compound & symmetry & system & functional & remark & result \\
\hline
In4NAs3 & Amm2 & neutral In vacancy (next to 2 N), 32-atom cell & r2SCAN meta-GGA & doubtful: the result may have an error that comes from the set-up or the analysis & mean radial shift ⟨Δr⟩ of the defect's first neighbours (negative if inward) 0.641 Å \\
Rh3NiB2 & C2/m & - & r2SCAN meta-GGA & - & E_f -0.3 eV atom⁻¹ \\